{"compound": "α-cristobalite SiO2(101) with 4.9 F per nm²", "system": "intact adsorbed Zr(NMe2)4, coverage 0.61 per nm²", "method": "r2SCAN on r2SCAN+rVV10 geometries", "remark": "at best metastable, as a reacted form is lower", "vacuum-level shift upon adsorption (vs. the adsorbate-free surface) [eV]": -0.97}